First-principles data

Task: estimate the r²SCAN ΔSCF on r²SCAN+rVV10 geometries result for a surface Ru atom (bonded to 4 H and 9 Ru; 0.1 Å above the adsorbate-free surface's top heavy atom) beside intact adsorbed O3 on Ru(0001) surface with a monolayer of hydrogen adsorbed at fcc hollow sites (coverage = 0.99/nm2) (remark: at best metastable, as a reacted form is lower; a bond of the surface opens).
Answer: Ru 3d5/2 core-electron binding energy (CEBE) from EF on a scale anchored to one measured line 279.98 eV, ΔBE(Ru 3d5/2) vs. the substrate peak -0.01 eV, Ru 3d5/2 XPS shift due to initial-state effects, measured from the substrate's own peak -0.15 eV and final-state term of ΔEB(Ru 3d5/2) relative to the substrate peak 0.14 eV